First-principles data

Calculations on orthorhombic CdZn3STe3 (Amm2) with MACE-MPA-0 (machine-learned potential) yield a G_Hill of 19.83 GPa, a modulus of elasticity (Hill average) of 52.13 GPa, a highest zone-center phonon frequency of the computed cell of 242.6 cm⁻¹, a Poisson's ratio (Hill) of 0.315, a vL (polycrystal) of 3.750 km s⁻¹ and a transverse wave speed cT in a polycrystalline solid of 1.950 km s⁻¹.
Calculations on hexagonal Ti5Ru (P6_3/mmc) with PET-OMat-S (machine-learned potential) yield a G_Hill of 47.02 GPa, a modulus of elasticity (Hill average) of 125.4 GPa, an elastic constant C11 of 178.6 GPa, an elastic constant C12 of 78.20 GPa, an elastic constant C13 of 104.2 GPa and an elastic constant C33 of 217.1 GPa.
Calculations on orthorhombic AgAlSnSe4 (Imma) with SevenNet-0 (machine-learned potential) yield a G_Hill of 13.46 GPa, a modulus of elasticity (Hill average) of 37.39 GPa, a Poisson's ratio (Hill) of 0.389, a vL (polycrystal) of 3.685 km s⁻¹, a transverse wave speed cT in a polycrystalline solid of 1.571 km s⁻¹ and a Debye temperature derived from elastic moduli of 181.4 K.
With MACE-MPA-0 (machine-learned potential), we obtain for rhombohedral SnGe4S2Se3 (R3m) a G_Hill of 15.10 GPa, a modulus of elasticity (Hill average) of 39.32 GPa, an elastic constant C11 of 77.15 GPa, an elastic constant C12 of 25.86 GPa, an elastic constant C13 of 26.59 GPa and an elastic constant C33 of 28.35 GPa.
Calculations on rhombohedral ScInTe2 (R-3m) with PET-MAD-S 1.6 (machine-learned potential) yield a G_Hill of 24.75 GPa, a modulus of elasticity (Hill average) of 60.09 GPa, an elastic constant C11 of 67.40 GPa, an elastic constant C12 of 15.83 GPa, an elastic constant C13 of 22.69 GPa and an elastic constant C33 of 57.70 GPa.
Calculations on triclinic Cu3Nb2O8 (P-1) with SevenNet-0 (machine-learned potential) (remark: not the ground state) yield a G_Hill of 34.28 GPa, a modulus of elasticity (Hill average) of 88.79 GPa, a Poisson's ratio (Hill) of 0.295, a vL (polycrystal) of 4.730 km s⁻¹, a transverse wave speed cT in a polycrystalline solid of 2.550 km s⁻¹ and a Debye temperature derived from elastic moduli of 367.9 K.
With PET-MAD-S 1.6 (machine-learned potential), we obtain for monoclinic Mg2CdSc6In3 (C2/m) a G_Hill of 34.78 GPa, a modulus of elasticity (Hill average) of 87.20 GPa, a highest zone-center phonon frequency of the computed cell of 280.6 cm⁻¹, a Poisson's ratio (Hill) of 0.254, a vL (polycrystal) of 4.686 km s⁻¹ and a transverse wave speed cT in a polycrystalline solid of 2.691 km s⁻¹.
Calculations on MnAl2Ga (P42/mnm) with MACE-MPA-0 (machine-learned potential) yield a G_Hill of 53.27 GPa, a modulus of elasticity (Hill average) of 134.9 GPa, an elastic constant C11 of 147.0 GPa, an elastic constant C12 of 61.98 GPa, an elastic constant C13 of 76.40 GPa and an elastic constant C33 of 143.2 GPa.
Calculations on orthorhombic CoPtNi4 (Cmmm) with EAM (force field) yield a G_Hill of 71.98 GPa, a modulus of elasticity (Hill average) of 192.5 GPa, a Poisson's ratio (Hill) of 0.337, a vL (polycrystal) of 4.940 km s⁻¹, a transverse wave speed cT in a polycrystalline solid of 2.449 km s⁻¹ and a Debye temperature derived from elastic moduli of 365.0 K.
Calculations on trigonal Hg2ZnSTe2 (P3m1) with GGA-PBEsol yield a G_Hill of 16.25 GPa, a modulus of elasticity (Hill average) of 43.92 GPa, an elastic constant C11 of 74.28 GPa, an elastic constant C12 of 36.87 GPa, an elastic constant C13 of 33.46 GPa and an elastic constant C33 of 87.27 GPa.
Calculations on orthorhombic Ni3Fe3Cu2 (Cmmm) with EAM (force field) yield a G_Hill of 54.76 GPa, a modulus of elasticity (Hill average) of 144.5 GPa, a highest zone-center phonon frequency of the computed cell of 293.6 cm⁻¹, a Poisson's ratio (Hill) of 0.319, a vL (polycrystal) of 4.926 km s⁻¹ and a transverse wave speed cT in a polycrystalline solid of 2.539 km s⁻¹.
With SevenNet-0 (machine-learned potential), we obtain for trigonal CdZn3Se2Te2 (P3m1) a G_Hill of 15.17 GPa, a modulus of elasticity (Hill average) of 40.82 GPa, an elastic constant C11 of 62.65 GPa, an elastic constant C12 of 35.53 GPa, an elastic constant C13 of 30.63 GPa and an elastic constant C33 of 79.53 GPa.
Calculations on monoclinic AgInSe2O8 (C2/m) with MACE-MPA-0 (machine-learned potential) yield a G_Hill of 15.60 GPa, a modulus of elasticity (Hill average) of 40.84 GPa, a Poisson's ratio (Hill) of 0.309, a vL (polycrystal) of 3.605 km s⁻¹, a transverse wave speed cT in a polycrystalline solid of 1.896 km s⁻¹ and a Debye temperature derived from elastic moduli of 249.4 K.
Calculations on monoclinic Fr6H2BrF3 (Cm) with PET-MAD-S 1.6 (machine-learned potential) yield a G_Hill of 4.65 GPa, a modulus of elasticity (Hill average) of 12.75 GPa, a highest zone-center phonon frequency of the computed cell of 521.9 cm⁻¹, a Poisson's ratio (Hill) of 0.371, a vL (polycrystal) of 1.921 km s⁻¹ and a transverse wave speed cT in a polycrystalline solid of 0.871 km s⁻¹.
With PET-OMat-S (machine-learned potential), we obtain for monoclinic Ti2V2C3 (C2/m) a G_Hill of 148.0 GPa, a modulus of elasticity (Hill average) of 357.6 GPa, a Poisson's ratio (Hill) of 0.208, a vL (polycrystal) of 8.877 km s⁻¹, a transverse wave speed cT in a polycrystalline solid of 5.387 km s⁻¹ and a Debye temperature derived from elastic moduli of 800.0 K.
With HSE, we obtain for orthorhombic Au3TaSe2S2 (Cmm2) a G_Hill of 18.00 GPa, a modulus of elasticity (Hill average) of 45.74 GPa, an energy relative to the composition-weighted average of Au3TaSe4 and Au3TaS4 in their P-43m forms of -3.772 meV/atom, a Poisson's ratio (Hill) of 0.270, a vL (polycrystal) of 2.758 km s⁻¹ and a transverse wave speed cT in a polycrystalline solid of 1.547 km s⁻¹.